Computed values

When K2BaSnTe4 in I-42m is calculated with r2SCAN meta-GGA, the crystallographic density Dx is 4.59 g/cm^3, the energy relative to the most stable decomposition products is 5 meV per atom and the cohesion energy is 3.17 eV per atom. In experiments on K2BaSnTe4 (cubic), the density is 4.745 g/cm³ (single crystal, calculated from X-ray cell).
When V₂F₅ in C2 is calculated with r²SCAN+U (remark: the magnetic order is undecided), the magnetic moment per atom is 0.71 μB/atom.
We ran r2SCAN meta-GGA on LuIr₂Be₂ in I4/mmm and found that its calculated bandgap is 0.00 eV.
We ran r²SCAN+rVV10 on Tl₂PbCdSe₄ in I4̄2m and found that its mean atomic volume is 28.1 Å³/atom.
When CaBe₅N₄ in I4̄ is calculated with GGA-PBE, the crystallographic density Dx is 3.01 g/cm^3, the energy relative to the most stable decomposition products is 102 meV per atom and the cohesion energy is 5.14 eV per atom.
When LiSrSb in Pnma is calculated with r²SCANh, the magnetic moment per atom is 0.00 μB/atom.
When huntite-type YFe₃(BO₃)₄ in R32 is calculated with r²SCAN+U, the crystallographic density Dx is 4.09 g/cm^3 and the energy relative to the most stable decomposition products is 17 meV per atom.
When GdBiThO₂ in I4mm is calculated with r2SCAN meta-GGA, the E_form is -2.92 eV per atom.
When 2H-NaTaS₂ is calculated with HSE06 hybrid DFT, the calculated direct gap Eg^dir is 1.92 eV.
We ran r²SCAN+rVV10 on TiTeI in P2₁/m and found that its E_form is -0.91 eV per atom.
When La₃MnN₄H in I4/mcm is calculated with r2SCAN meta-GGA, the calculated bandgap is 0.36 eV.
When K2BeSiO4 in I-4 is calculated with r2SCAN meta-GGA, the crystallographic density Dx is 2.98 g/cm^3, the energy relative to the most stable decomposition products is -16 meV per atom and the cohesion energy is 5.35 eV per atom.